{"compound": "N on O's site in amorphous InGaZnO4 (cooled at 270 K/ps)", "method": "DD-PBE0", "remark": "a learned potential made the glass; not checked against measurements, and a related check on crystals missed; the sites that gave a value needn't be typical", "O vacancy filling energy standard deviation across sites (½N2 as the source, initial charge 0, final charge -1, Fermi energy at the CBM) [eV]": 0.55, "O vacancy filling energy standard deviation across sites (½N2 as the source, initial charge +2, final charge -1, Fermi energy at the CBM) [eV]": 0.96}
{"compound": "hydroxylated α-cristobalite SiO2(101) (single silanols, 4.9 OH/nm²)", "system": "C atom (in C4H10AlO4; bonded to 3 H and Al) of the adsorbed product of the step O-AlMe(OiPr)* + O3 → O-AlMe(OCMe2-OOOH)* (earlier: AlMe2(OiPr) monomer binds at O-H and loses Me as CH4), surface coverage 0.61 nm⁻²", "method": "r²SCAN on r²SCAN+rVV10 geometries", "remark": "the product may have lower forms", "ground-state partial charge on C from Bader analysis [e]": -0.71, "Q_Bader of C (final state, incl. core-hole charge) [e]": -1.35, "Bader electrons gained by the adsorbate upon core-hole creation (overestimates the charge transfer)": 0.09}
{"compound": "monoclinic hafnium oxide", "system": "Ni_{Hf} center, charge +2, spin 1, about C1 symmetry, nucleus: Hf with 7 O at 2.02 to 2.33 Å, 2.33 Å from the atom with the most spin", "method": "r²SCAN on HSE06 geometries", "remark": "hardly checked against measurements for such a metal; a lower, rearranged state exists; the isotropic part lacks core polarization", "isotropic hyperfine coupling constant of ¹⁷⁷Hf [MHz]": -13.7, "¹⁷⁷Hf dipolar HFC A_dip (A∥ = A_iso + 2A_dip) [MHz]": 0.50}
{"compound": "Ru", "space_group": "P63/mmc", "system": "free-standing 0.41 nm thick (11-20) film, 3 atomic layers, 300 K, current along [0001]", "method": "PBEsol + non-self-consistent spin-orbit coupling on rescaled r²SCAN geometries", "remark": "not checked against measurements; functionals differ widely on its moments", "ballistic conductance divided by width (G_b/W) [G₀/nm]": 6.09, "ballistic conductance normalised to cross-sectional area [×10¹⁵ S/m²]": 1.17, "ballistic G/A as a fraction of the bulk value": 0.704, "σ/σ_bulk (same constant τ)": 0.367}